SnAl2BaO6 (space group R32) by DFT (PBEsol) (remark: doubtful) => average nearest-neighbor distance at the 3-coordinate Sn site 2.060 angstrom